La4SnPbO10 (P2/m, No. 10) (ε_[010] = +4.5%, uniaxial) was studied in r2SCAN+rVV10, where its CBM effective mass equals 0.43 m₀.
C10H8N2S (P-1, No. 2) (under 4.5 GPa pressure) was studied in LDA, where its CBM effective mass equals 2.51 m₀.
Ga2STe2 (Imm2, No. 44) (biaxial ε∥ = +1.5%, (100) plane) was studied in HLE17, where its CBM effective mass equals 0.26 m₀.
Within HSE, ordered Sn0.75Si0.25O2 (I-42m, No. 121) is found to have a CBM effective mass of 0.24 m₀.
In experiments on Nb2O5 (α), the electron mass is 4 m_e (oxygen-deficient, n-type, Seebeck effect). Within HSE, M-Nb2O5 (I4/mmm) is found to have a CBM effective mass of 0.51 m₀.
ordered BaZr0.5Ti0.5N2 (P4mm, No. 99) was studied in r²SCAN, where its CBM effective mass equals 0.33 m₀.
ordered InHf0.5Zr0.5F5 (Cm, No. 8) (same cell size and shape as In2ZrTiF10) was studied in GGA-PBEsol (remark: doubtful), where its CBM effective mass equals 3.27 m₀.
cesium tetrafluoromanganate(II) (I4/mmm, No. 139) was studied in HSE (remark: not the ground state), where its CBM effective mass equals 0.44 m₀.
Within GGA-PBEsol, CsBe4As3 (P4/mmm, No. 123) (ε_[001] = +3%, uniaxial) is found to have a CBM effective mass of 0.36 m₀.
Within GGA-PBEsol, ordered ScIn0.5Ga0.5O3 (R3, No. 146) (+1.5% strain along the [11-20] axis, no transverse cell relaxation) is found to have a CBM effective mass of 0.42 m₀.
Within PBEsol+D3(BJ), C4H8N3O4As (P1) (on the lattice of C4H8N3O4P) (remark: doubtful) is found to have a CBM effective mass of 5.30 m₀.
KBiSTe (R3m, No. 160) was studied in HSE, where its CBM effective mass equals 0.19 m₀.
Within r²SCAN, Ba4AgAuO6 (Cmcm, No. 63) (under 20 GPa pressure) is found to have a CBM effective mass of 0.97 m₀.
Sr2LuSbO6 (C2/m) was studied in r²SCAN, where its CBM effective mass equals 0.39 m₀.
C10H4F2O2Se (Pnma, No. 62) was studied in rVV10, where its CBM effective mass equals 2.28 m₀.
KNaMnH6 (P42/mmc, No. 131) was studied in r²SCAN (remark: doubtful), where its CBM effective mass equals 1.20 m₀.